{"compound": "reaction Mo(C₆H₆)₂* → Mo(C₆H₆)* + C₆H₆* on Si-terminated tetragonal MoSi₂(112) precovered with 6.1 Cl per nm²", "system": "slab cell with a surface area of 1.65 nm²", "method": "r2SCAN+rVV10//rev-vdW-DF2", "remark": "the same calculation in rev-vdW-DF2 missed its lab check on clean surfaces' barriers; the barrier may be too high, as the path starts above the reactants' lowest state; the surface itself rearranges; the layer rearranges into a higher form than its reference, and a lower one may exist; the search may have missed a lower arrangement of the layer; may include a further rebuilding of the surface; the clean surface's value is doubtful; only an estimate, as no saddle converged", "difference in gas-referenced transition-state energy between the covered and clean surfaces (covered − clean) [eV]": -0.14}